{"formula": "amorphous InGaZnO4 (cooled at 3 K/ps)", "case": "Ga atom (bonded to 4 O; 3.23 Å from the defect) at interstitial H (charge +1; as a hydroxyl; nearest metals Zn at 2.6 Å, Ga at 2.6 Å, Zn at 2.7 Å, In at 2.8 Å and In at 3.2 Å)", "xc": "DFT-r2SCAN", "remark": "such values missed their lab check; a learned potential made the glass; includes a lasting rearrangement of the glass", "⁷¹Ga quadrupolar coupling constant C_Q [MHz]": 20.5, "quadrupolar asymmetry parameter η_Q": 0.31}